| Formula | Symmetry | System | Theory | Remark | Result |
|---|---|---|---|---|---|
| orthorhombic copper metasilicate | Pmma, No. 51 | -1.6% biaxial strain parallel to (001) | r2SCAN+D3(BJ) | not the ground state; doubtful | me* 2.22 m_0 |
| cubic Cd3MgTe4 | Pm-3m, No. 221 | - | DFT (PBEsol) | - | mean density of states in a window of roughly ±0.2 eV centred on EF 0.465 states/eV per atom |
| triclinic GeO12Si3Zn4 | P-1, No. 2 | pressurized to 7.5 GPa | r2SCAN meta-GGA | - | average volume per atom 8.3 Å3/atom |
| cubic Bi4Ge3 | P-43m, No. 215 | pressurized to 2 GPa | SevenNet-0 (machine-learned potential) | - | average volume per atom 32.2 Å3/atom |
| zircon-type scandium vanadate | - | ε_biax = +3% in the (001) plane, all other strains zero | r2SCAN meta-GGA | - | energy difference ΔE with respect to the unstrained lattice 20.13 meV/atom; average in-plane normal stress (+ tensile, − compressive) 8.694 GPa |
| tetragonal InNSc2Y | P4/mmm, No. 123 | +3% biaxial strain parallel to (100) | r2SCAN meta-GGA | - | lattice constant c 4.891 Å; ρ 5.064 g/cm³; average nearest-neighbor distance ⟨dNN⟩ 2.484 Å; shortest In–X distance (X in the first shell) 3.213 Å; first-shell In bond distance (max.) 3.373 Å; out-of-plane strain normal to (100) -1.601 % |
| tetragonal PtZn8 | I4/mmm, No. 139 | -1% biaxial strain parallel to (001) | DFT (PBEsol) | doubtful | energy difference ΔE with respect to the unstrained lattice 1.268 meV/atom |
| tetragonal MoNi8V | P4/m, No. 83 | uniaxially strained by -1.6% along [100] | DFT (PBEsol) | - | mean density of states in a window of roughly ±0.2 eV centred on EF 1.188 states/eV per atom; energy difference ΔE with respect to the unstrained lattice 1.731 meV/atom; applied uniaxial stress (σ > 0 for tension) -2.919 GPa |
| tetragonal Al8As4BiP2Sb | I-42m, No. 121 | - | r2SCAN meta-GGA | - | me* 0.32 m_0 |
| tetragonal AuCuPS4 | I-4, No. 82 | - | HSE06 hybrid DFT | - | calculated band gap Eg 0.00 eV |
| tetragonal Al2CdMn | I4/mmm, No. 139 | same cell size and shape as MnGaAl2 | DFT-LDA | - | mL (most magnetic element) 0.041 Bohr magnetons |
| trigonal Ge5Se5SnTe | P3m1, No. 156 | - | PET-MAD-S 1.6 (machine-learned potential) | - | elastic tensor component C44 31.33 GPa; ν (Hill average) 0.221; longitudinal acoustic velocity (polycrystalline average) 3.214 km/s; vt (polycrystal) 1.924 km/s; elastic-constant Debye temperature TD 216.1 K |
| Na2AgF3 | P-3m1 | - | HSE06 hybrid DFT | - | me* 0.74 m_0 |
| LuZnGe | P63/mmc | - | rev-vdW-DF2 | - | formation enthalpy -0.50 eV atom⁻¹ |
| Be3HgTe4 | P-43m | - | GFN1-xTB (tight binding) | - | average volume per atom 23.8 Å3/atom |
| tetragonal Cu4Ni4Ru | I4/mmm, No. 139 | - | r2SCAN+rVV10 | - | mean density of states in a window of roughly ±0.2 eV centred on EF 0.795 states/eV per atom; spin polarisation of the electronic states near the Fermi level -57.73 %; highest spin moment of any atom 1.609 Bohr magnetons |